{"compound": "3R-MoSeS", "space_group": "R3m", "method": "r2SCAN+rVV10 shifted to the HSE06 gap", "refractive index at 589 nm (E ⊥ c)": 4.92, "index of refraction along c at a wavelength of 589 nm": 3.35}
{"compound": "K2PbZnCl6", "space_group": "R-3", "method": "r2SCAN+rVV10 shifted to the HSE06 gap", "refractive index at 589 nm (E ⊥ c)": 1.91, "index of refraction along c at a wavelength of 589 nm": 1.86}